Simulation summary

Mn3S6V [No. 146] by r2SCAN + spin-orbit coupling -> magnetocrystalline anisotropy constant 0.043 MJ/m³, anisotropy energy E_ani 0.012 meV per magnetic atom